First-principles data

PBEsol + Landauer transport run on P at the Σ17 (410)[001] symmetric tilt grain boundary in fcc Cu, replacing Cu, 3.79 solute atoms per nm² (remark: the same calculation in r2SCAN missed its lab check on pure metals' clean boundaries; may not be converged) finished: solute contribution to the specific grain boundary resistance = 0.291 fΩ m², specific resistance (resistance × area) = 0.419 fΩ m², mean electron reflection probability = 32.3 %, Landauer–Büttiker conductance per unit area = 0.7713 ×10¹⁵ S/m²
LAK + Landauer transport run on Ta substituting for Ni at the Σ9 (221)[1-10] symmetric tilt grain boundary in CsCl-type NiAl, 1.35 solute atoms per nm² (remark: the same calculation in r2SCAN missed its lab check on pure metals' clean boundaries; a lower structure may exist; may not be converged) finished: solute contribution to the specific grain boundary resistance = 0.040 fΩ m², specific resistance (resistance × area) = 1.22 fΩ m², mean electron reflection probability = 56.3 %, Landauer–Büttiker conductance per unit area = 0.4623 ×10¹⁵ S/m²
r²SCAN + Landauer transport run on hcp Ru (11-22)[1-100] symmetrical tilt grain boundary containing Ag, replacing Ru, 1.06 solute atoms per nm² (remark: this method missed its lab check on pure metals' clean boundaries; may not be converged) finished: solute contribution to the specific grain boundary resistance = 0.062 fΩ m², specific resistance (resistance × area) = 0.454 fΩ m², mean electron reflection probability = 43.3 %, Landauer–Büttiker conductance per unit area = 0.9538 ×10¹⁵ S/m²
PBEsol + Landauer transport run on C-decorated Σ17 [001](530) symmetric tilt GB of bcc-W, interstitial, 3.42 solute atoms/nm² (remark: the same calculation in r2SCAN missed its lab check on pure metals' clean boundaries; the solute changed the boundary's structure; may not be converged) finished: solute contribution to the specific grain boundary resistance = -0.19 fΩ m², specific resistance (resistance × area) = 1.20 fΩ m², mean electron reflection probability = 52.6 %, Landauer–Büttiker conductance per unit area = 0.4373 ×10¹⁵ S/m²
LAK + Landauer transport run on ruthenium substituted on the Cu sublattice at the symmetric (112)[1-10] tilt grain boundary in θ-CuAl2, 1.21 solute atoms/nm² (remark: the same calculation in r2SCAN missed its lab check on pure metals' clean boundaries; may include another fault beside the boundary; a lower structure may exist; may not be converged) finished: solute contribution to the specific grain boundary resistance = 0.142 fΩ m², specific resistance (resistance × area) = 0.755 fΩ m², mean electron reflection probability = 42.4 %, Landauer–Büttiker conductance per unit area = 0.5614 ×10¹⁵ S/m²
r²SCAN + Landauer transport run on Zn-decorated Σ5 (310)[001] symmetric tilt grain boundary in bcc Mo, replacing Mo, 3.19 solute atoms per nm² (remark: this method missed its lab check on pure metals' clean boundaries; may not be converged) finished: solute contribution to the specific grain boundary resistance = 0.264 fΩ m², specific resistance (resistance × area) = 0.932 fΩ m², mean electron reflection probability = 53.4 %, Landauer–Büttiker conductance per unit area = 0.5724 ×10¹⁵ S/m²
PBEsol + Landauer transport run on Zn at the Σ7(321)[-111] symmetric tilt GB in fcc Ir, replacing Ir, 3.62 solute atoms per nm² (remark: the same calculation in r2SCAN missed its lab check on pure metals' clean boundaries; may not be converged) finished: solute contribution to the specific grain boundary resistance = 0.045 fΩ m², specific resistance (resistance × area) = 0.768 fΩ m², mean electron reflection probability = 60.8 %, Landauer–Büttiker conductance per unit area = 0.7908 ×10¹⁵ S/m²